Simulation summary

Calculations on Fe(NH3)2PO4 in Pnma with r2SCAN+U yield an electron occupation of the 3d subshell per iron atom of 5.6, an occupied Fe 3d band centre relative to the VBM of -5.44 eV, an electron occupation of the 3p subshell per phosphorus atom of 1.0, an occupied P 3p band centre relative to the VBM of -4.84 eV, an electron occupation of the 2p subshell per oxygen atom of 5.1 and an occupied O 2p band centre relative to the VBM of -2.63 eV.

Calculations on CrNi2Pt in P4/mmm with r2SCAN yield a DOS at EF with SOC of 0.88 per eV per atom and a spin-orbit-corrected cohesive energy E_coh of 4.60 eV/atom.

Calculations on bcc Bi with r2SCAN+rVV10 yield a perceptual lightness L* of 91, a CIELAB a* of 1, a colour coordinate b* of 5 and a C* of 5.

With r2SCAN, we obtain for La2ScAg in Imm2 a plasma energy ħω_p of 2.95 eV, an RMS Fermi velocity of 2.80 ×10⁵ m/s, a ρ0λ product of 17.0 ×10⁻¹⁶ Ω m², a lowest Drude plasma frequency of 2.55 eV, a maximum plasma frequency of 3.57 eV and a figure of merit ρλ along the optimal transport axis of 12.2 ×10⁻¹⁶ Ω m².

Calculations on CaZn11Al in C2/m with r2SCAN yield an electron occupation of the 3d subshell per zinc atom of 10, an occupied Zn 3d band center relative to the Fermi level of -7.82 eV, an electron occupation of the 3p subshell per aluminum atom of 3.6 and an occupied Al 3p band center relative to the Fermi level of -4.00 eV.

With r2SCAN, we obtain for Mg2Rh3Sn in Cmmm a perceptual lightness L* of 78, a CIELAB a* of 1, a colour coordinate b* of 0.00 and a C* of 1.

With r2SCAN, we obtain for RhAsS in Pca21 a hole effective mass along the b axis of 0.51 m₀, a hole effective mass along a of 0.55 m₀ and an effective hole mass along the crystallographic c axis of 0.67 m₀.

With r2SCAN, we obtain for LuIn2Sn in P4/mmm a real part ε1 of the complex permittivity for 633 nm light of -15 and an ε″(633 nm) of 26.